tetragonal Li₂Cu₂TiS₄ (I4̄2m, tetragonal), (001) surface, t_film = 5.6 Å
functional: DFT-HSE06
ionization potential: 4.90 eV

orthorhombic Sn₂ZnO₃ (Pmmn, orthorhombic), two-dimensional (2D) nanosheet, 2-layer
functional: HISS
ionization potential: 5.08 eV

monoclinic ZrPt₂S₆ (C2/m, monoclinic), two-dimensional (2D) nanosheet, 2-layer
functional: HSE06+D3
remark: doubtful: the cells may differ in a second way, such as a distortion that only some of them made, so their differences needn't come from the stated change
ionization potential: 6.68 eV

KMnCl3 (P4/mbm), (100) surface, 10.3 Å film
functional: HSE03
remark: not the ground state
ionization potential: 6.67 eV

tetragonal Cs₂PbCl₂At₂ (I4/mmm, tetragonal), (100) surface, t_film = 14.1 Å
functional: DFT-PBEsol
ionization potential: 5.08 eV

tetragonal BeCN₂ (I4̄m2, tetragonal), (100) surface, t_film = 11.8 Å
functional: WC
ionization potential: 6.09 eV

γ-PdCl₂, two-dimensional (2D) nanosheet, 1-layer-thick film
functional: DFT-HSE06
ionization potential: 7.70 eV

CsLaTe2 (R-3m), (11-20) surface, 9.4 Å film
functional: HSEsol
ionization potential: 4.74 eV

Ag2SiSe3 (P21/c), (010) surface, 10.3 Å film
functional: DFT-PBEsol
ionization potential: 5.33 eV

rhombohedral IrF₃ (R3̄c, rhombohedral), (101̄0) surface, t_film = 5.7 Å
functional: DFT-PBEsol
ionization potential: 6.26 eV

rhombohedral MgHg₄Te₅ (R3m, rhombohedral), (010) surface, t_film = 9.2 Å
functional: HISS
ionization potential: 5.74 eV

MgZn2N2 (P-3m1), (11-20) surface, 6.6 Å film
functional: DFT-HSE06
ionization potential: 4.97 eV